crystal & space group & method & magnetic moment [μB per atom] \\
\hline
Sc$_{2}$Bi & P4/nmm & DFT (r2SCAN) & 0.16 \\
MgTiS$_{2}$Cl$_{2}$ & P$\bar{3}$m1 & HSEsol & 0.00 \\